Computed values

compound, symmetry, method, PDOS(EF) of iodine 5p orbitals per eV per atom of I, PDOS(EF) of chlorine 3p orbitals per eV per atom of Cl
ICl5, "Pm, monoclinic", r²SCAN+rVV10, 0.70, 0.20